With r²SCAN+rVV10, we obtain for C<sub>4</sub>H<sub>3</sub>Br<sub>3</sub>N<sub>2</sub> (No. 2) a 4p orbital population per Br atom (occupied states) of 4.9 and a DOS-weighted average of E − E<sub>VBM</sub> over occupied Br 4p states of -3.24 eV. Calculations on NiPtCu (No. 44) with DFT (r2SCAN) yield a Ni 3d partial density of states at the Fermi level per eV per Ni atom of 1.21, a Pt 5d partial density of states at the Fermi level per eV per Pt atom of 0.49 and a Cu 3d partial density of states at the Fermi level per eV per Cu atom of 0.16. Calculations on Ta3GeC2 (P63/mmc) with DFT (r2SCAN) yield a ρλ along the worst axis of 15.1 ×10⁻¹⁶ Ω m². Calculations on Hf2IrGa (P21/m) with DFT (r2SCAN) yield a cell volume per atom of 18.6 Å^3/atom. With DFT (r2SCAN), we obtain for Zr<sub>2</sub>Pd<sub>9</sub>In (No. 107) a mean net atomic charge of Zr from Bader analysis of 1.81 e, a mean net atomic charge of Pd from Bader analysis of -0.49 e and a mean net atomic charge of In from Bader analysis of 0.78 e. With r²SCAN+rVV10, we obtain for Sr2SnS4 (Ama2) an electric field gradient V<sub>zz</sub> at Sn of 3.97 ×10²¹ V/m² and a η<sub>Q</sub>(Sn) of 0.52. With r²SCAN+rVV10, we obtain for (O<sub>2</sub>)PdF<sub>5</sub> (No. 1) an elastic constant C<sub>44</sub> of 15.1 GPa, an elastic constant C<sub>55</sub> of 5.8 GPa, an elastic constant C<sub>66</sub> of 11.8 GPa, an elastic constant C<sub>14</sub> of 0.5 GPa, an elastic constant C<sub>15</sub> of -0.5 GPa and an elastic constant C<sub>16</sub> of 0.1 GPa. With r²SCAN+rVV10, we obtain for Ta<sub>3</sub>WSe<sub>2</sub>S<sub>6</sub> (No. 44) a formation energy per atom of -1.05 eV/atom.